Compound, Space group, Case, Method, Remark, Result
conversion of aqueous [Zn(C3H4N2)2(H2O)4]²⁺ to [Zn(C3H4N2)2(OH)(H2O)]⁺ and H⁺ accompanied by loss of 2 H2O molecules, -, "ligand, in any protonation state: imidazole", PBE0-D3(BJ)/SMD//B3LYP-D4 with 12 explicit outer waters, the same calculation in ωB97M-V/SMD missed its lab check; the method's mean absolute error on like measurements is 2.2 log units, −log₁₀ Ka (T = 25 °C) 2.3
surface reaction SiH4_ads → SiH3_ads + H_ads on Mo(321) with 10.8 × 10¹⁴ cm⁻² of preadsorbed F, -, slab cell with a surface area of 1.11 nm², optB88-vdW//rev-vdW-DF2, "the same calculation in rev-vdW-DF2 missed its lab check on clean surfaces' barriers; the saddle has no imaginary mode on a rigid slab; the layer rearranges into a higher form than its reference, and a lower one may exist; the clean surface's value is doubtful", "coverage-induced shift of the transition-state energy from its clean-surface value, both relative to the gas phase 1.58 eV"
clean (0001) surface of β-Si3N4, -, "C atom (bonded to 3 H and C; C-C 1.51 Å) of intact adsorbed GaEt3, coverage 0.67 × 10¹⁴ cm⁻²", HSE06 ΔSCF on r²SCAN+rVV10 geometries, "not checked against measurements; the surface is metastable, as it has a lower form; partly dissociated, with a bond stretched by over 18%; at best metastable, as a reacted form is lower", C 1s chemical shift ΔEb against C with 3 H and one C as neighbours in triethylgallium vapour 0.96 eV
Si vacancy near the SiO2 interface with fully relaxed (001)-oriented Si0.5Ge0.5, -, "interface 2, 4.9 Å into the Si0.5Ge0.5 layer, first shell 2 Ge + 2 Si, EF at the VBM (Si0.5Ge0.5), μ_Si from elemental Si", HISS, one site in one model; not checked against measurements, formation energy (q = 0) 3.43 eV
a single Pd adatom at a B step (with a triangular microfacet) of Zn(0001), -, -, transition-state theory on r²SCAN+rVV10, "this method missed its lab check on barriers; the adatom is metastable, as it's lower once it enters or rearranges the surface; the prefactor is assumed, and may be tenfold off", ledge-diffusion hop rate per path along the step bottom at 25 °C 7.5e+09 s⁻¹; ledge-diffusion hop rate per path along the step bottom at 100 °C 2.2e+10 s⁻¹; ledge-diffusion hop rate per path along the step bottom at 250 °C 7.8e+10 s⁻¹
CH3NC(CH)N* → CH3NCCH* + N* step on a θ-CuAl2(101) slab with mixed Al/Cu termination, -, -, RPBE//rev-vdW-DF2, the surface itself rearranges, activation energy (Ea) relative to the adsorbed reactant state 1.16 eV
CH3CH2OH(ads) → CH3CH2O(ads) + H(ads) on acetylacetonate-covered Ru(0001) (2.5 ligands/nm²), -, "1.59 nm² cell, acac: acetylacetonate", optB88-vdW//rev-vdW-DF2, not checked against measurements; an adsorbed state may be short-lived, "energy change of the surface reaction, each species adsorbed on its own -0.38 eV"
"La2O3(0001) (hexagonal phase, clean surface)", -, "C atom (bonded to 2 O and C, and to O and La of the surface) of intact adsorbed acetic acid, coverage 0.83 × 10¹⁴ cm⁻²", r²SCAN ΔSCF on r²SCAN+rVV10 geometries, "its lab check passed, but had no case like this; at best metastable, as a reacted form is lower; a little less sure, as it converged slowly", "C 1s binding energy (referenced to the vacuum level of the adsorbate-free surface, calibrated to one measured line) 293.15 eV"
wurtzite GaN, P63mc, "Fe on Ga's site next to Mg on Ga's site, in its lowest form at each charge", r²SCAN, not checked against measurements, lowest eigenvalue of the elastic dipole tensor in charge state 0 (positive for lattice expansion) -0.4 eV; intermediate eigenvalue of the elastic dipole tensor in charge state 0 (positive for lattice expansion) 4.1 eV; maximum eigenvalue of the elastic dipole tensor Pij for q = 0 (positive = expansive) 5.6 eV
"initially bare Ir(111), after adsorbing 7.9 O per nm²", -, "reaction H2O(g) → O(surface) + H2(g), 0.76 nm² cell", RPBE//r²SCAN+rVV10, r2SCAN+rVV10 missed its lab check, "cumulative average reaction energy up to this coverage, starting from zero 1.15 eV"
the gas-phase silylation Ir(EtCp)(CO)2 + SiH4 → Ir(SiH3)(CO)2 + EtCpH, -, EtCpH: 1-ethylcyclopentadiene, ωB97X-D3(BJ), -, "interatomic distance R(Ir-Si) of the newly created bond in the first product 2.30 Å; Mayer bond order of the new Ir-Si bond in the first product 1.12; Hirshfeld atomic charge of iridium in product 1 -0.03 e; H-C distance (new bond, second product) 1.11 Å; Mayer bond order of the new H-C bond in the second product 0.92"
bare monoclinic HfO2(001) in a rearranged form, -, "recoil ejection of Hf from the surface, kick along the outward normal to the Hf atom, which has 5 Hf-O bonds to the surface and lies 0.92 Å below the highest atom, 1.06 nm² cell at 0 K, one trajectory after a recoil of 15.09 eV, the departing fragment being the kicked atoms with any ligands that hung on them, less any that have broken away", r²SCAN molecular dynamics, "may be off, as the trajectory didn't conserve energy well", Δz(t = 14.41 fs) of the outgoing fragment 0.57 Å; Δz(t = 26.91 fs) of the outgoing fragment 1.01 Å; Δz(t = 43.64 fs) of the outgoing fragment 1.55 Å; Δz(t = 61.62 fs) of the outgoing fragment 2.06 Å; Δz(t = 79.62 fs) of the outgoing fragment 2.51 Å; Δz(t = 104.89 fs) of the outgoing fragment 3.02 Å
vapor-phase conversion of RuO(CH3)2F2 and Al(CH3)3 into RuO(CH3)3F and Al(CH3)2F by exchange of ligands, -, -, collision theory for hard spheres 5 Å across, "not checked against measurements; no saddle was found, and the real rate may be far lower", decadic logarithm of an upper limit on the reaction rate constant in cm³ per molecule per second at 100 °C in the high-pressure limit -9.5; decadic logarithm of an upper limit on the reaction rate constant in cm³ per molecule per second at 200 °C in the high-pressure limit -9.5; decadic logarithm of an upper limit on the reaction rate constant in cm³ per molecule per second at 300 °C in the high-pressure limit -9.4; decadic logarithm of an upper limit on the reaction rate constant in cm³ per molecule per second at 400 °C in the high-pressure limit -9.4
HfZrO4, P-1, "interstitial Pd, an ordered alloy", HSE, a lower state may be missing; a charge may not be stable; this method missed its lab check, most positive thermodynamically stable charge state 3 e
free-standing (101) slab of tetragonal (P42/nmc) Hf0.5Zr0.5O2 with 6 cation layers, -, "indexed on a 3.6 × 3.6 × 5.2 Å cell, Hf and Zr in alternate planes, bare, doped with 1 Si for Hf per 45 Å² cell, dopants in the outermost cation layer", r²SCAN+rVV10, not checked against measurements; the doped film is only metastable, avg. bond-vector change (far from dopants) 0.03 Å
amorphous indium-gallium oxide (1:1 In:Ga), -, "O atom (bonded to 3 In and 1 Ga; 2.89 Å from the defect) at interstitial H (charge -1; as a hydroxyl; nearest metals Ga at 2.6 Å, In at 2.7 Å, In at 2.9 Å, In at 2.9 Å and Ga at 2.9 Å)", r²SCAN, "such values missed their lab check; a learned potential made the glass; metals trap two of the electrons, and in HSE06 such forms are almost never as stable as charge +1", ¹⁷O quadrupole coupling C_Q (eQV_zz/h) 3.22 MHz; quadrupolar asymmetry parameter ηQ 0.09
amorphous indium-zinc oxide (1:2 In:Zn), -, "In atom (bonded to 5 O; to 6 O without the defect; 3.68 Å from the defect) at interstitial H (charge -1; as H on metal; nearest metals Zn at 1.6 Å, Zn at 1.8 Å, Zn at 2.5 Å, In at 2.9 Å and Zn at 3.3 Å)", r²SCAN, "such values missed their lab check, which had only other elements; a learned potential made the glass; usually not the lowest form at this charge", ¹¹⁵In NMR quadrupolar coupling parameter C_Q 275 MHz; quadrupolar asymmetry parameter ηQ 0.74
quartz-type germanium dioxide, -, "N atom occupying an O lattice site, spin-polarized, total moment 2 μB at charge state +1 and 1 μB at charge state 0", HISS, "the same atoms are lower as another defect; such barriers missed their lab check, and real ones can be far lower", "Marcus activation energy for electron capture by the defect in charge state +1 1.41 eV; Eb,p (classical, CC diagram, q = 0 before capture) 0.07 eV; Eb (Marcus), hole capture, q = 0 0.03 eV"
P21/c Hf0.5Zr0.5O2 with 9.38% of the cations replaced by Al and 9.38% by V, -, "zero stress, one Hf13Zr13Al3V3O64 special quasirandom structure (SQS)", r²SCAN+rVV10, -, "average dynamical charge of Al, Born (transverse) 3.30 e; average dynamical charge of Hf, Born (transverse) 5.23 e; average dynamical charge of Zr, Born (transverse) 5.32 e; average dynamical charge of V, Born (transverse) 5.38 e; average dynamical charge of O, Born (transverse) -2.55 e"
cubic carbon, "Fd-3m, no. 227", "S on C's site at the 90° Shockley partial, Burgers vector 1/6⟨112⟩, line along ⟨110⟩, glide plane (111), core structure: glide set, with the double-period reconstruction, one defect per 10.1 Å of line", r²SCAN, this method missed its lab check in Si, "dislocation binding energy for a Fermi level 0.01 eV above the valence band maximum, positive if attractive 1.76 eV; dislocation binding energy for a Fermi level 3.88 eV above the valence band maximum, positive if attractive 5.97 eV"
reaction Al(CH3)3* → Al(CH3)2* + CH3* on Al-terminated γ-TiAl(110) precovered with 4.4 N(CH3)2 per nm², -, slab cell with a surface area of 1.37 nm², harmonic transition-state theory on r²SCAN+rVV10//rev-vdW-DF2, "the same calculation in rev-vdW-DF2 missed its lab check on clean surfaces' barriers; the layer rearranges into a higher form than its reference, and a lower one may exist; the saddle has no imaginary mode on a rigid slab; the slab's lower magnetic state isn't used", "log10(k_rev/s⁻¹) at 300 °C, per site at unit coverages -0.3"
gas-phase ion-pair formation e⁻ + SiMe2(NMe2) → SiMe2⁻ + NMe2⁺ (rearranged) + e⁻, -, -, PBE0-D3(BJ)//ωB97X-D3(BJ), not checked against measurements, thermochemical reaction threshold ΔE(0 K) 8.30 eV
orthorhombic Al6Re, "Cmcm, no. 63", "pair made of the N interstitial and an Al vacancy, vacancy on the 8g Al site, in a hole beside the vacant site", RPBE + defect scattering theory, "not checked against measurements; only the initial slope, as a whole at.% may add far less; may not be converged with the cell's size", direction-averaged residual resistivity per atomic percent in the dilute limit 89.1 μΩ cm per at.%
a-As2Se3, -, "reaction As-Se + NH3 → As-NH2 + H-Se of one molecule with one As-Se bond, lowest obtained in a survey of bonds of the same type", r²SCAN on r²SCAN+rVV10 geometries, the same calculation in r2SCAN+rVV10 missed its lab check on reaction energies; a learned potential made the glass, "energy of reaction from the separated gas molecule and glass, negative when energetically favored 0.66 eV"